DFT results

Crystal, Symmetry, System, Functional, Remark, Result
alpha-Al2O3, -, "Ga-Si pair (GaAl–SiAl), minimum-energy configuration at every charge state", HSE06 hybrid DFT, not checked against measurements, "min eig(P_ij), elastic dipole tensor, q = -1, E_F − E_VBM = 0 (positive for expansion) 8.1 eV; P_2 (principal elastic dipole components ordered P_1 ≤ P_2 ≤ P_3, positive = expansive), q = -1, E_F = E_VBM 24.1 eV; largest principal value of the elastic dipole tensor in charge state -1 with the Fermi level at the VBM (positive for lattice expansion) 24.1 eV"
4H-SiC, -, "Be-O pair (Be_Si–O_i), minimum-energy configuration at every charge state", DD-r2SCAN, not checked against measurements, "min eig(P_ij), elastic dipole tensor, q = -1, E_F − E_VBM = 0 (positive for expansion) 4.6 eV; P_2 (principal elastic dipole components ordered P_1 ≤ P_2 ≤ P_3, positive = expansive), q = -1, E_F = E_VBM 6.4 eV; largest principal value of the elastic dipole tensor in charge state -1 with the Fermi level at the VBM (positive for lattice expansion) 26.0 eV"
zinc blende AlAs, -, "interstitial Br atom (Br_i), lowest-energy state along the hop path", DFT (PBEsol), not checked against measurements, "min eig(P_ij), elastic dipole tensor, q = +1, E_F − E_VBM = 0 (positive for expansion) 5.8 eV; P_2 (principal elastic dipole components ordered P_1 ≤ P_2 ≤ P_3, positive = expansive), q = +1, E_F = E_VBM 7.0 eV; largest principal value of the elastic dipole tensor in charge state +1 with the Fermi level at the VBM (positive for lattice expansion) 20.7 eV"
diamond cubic Si, Fd-3m, "In-Ni pair (In_Si–Ni_i), minimum-energy configuration at every charge state", HSE06 hybrid DFT, -, "algebraically smallest eigenvalue of P_ij, the elastic dipole tensor, in the 0 charge state (positive if the crystal expands) 6.1 eV; second-largest principal component of the elastic dipole tensor for charge state 0 (positive if the defect expands the lattice) 12.7 eV; largest eigenvalue of the defect force-dipole tensor at charge 0 (positive when the defect expands the lattice) 13.9 eV"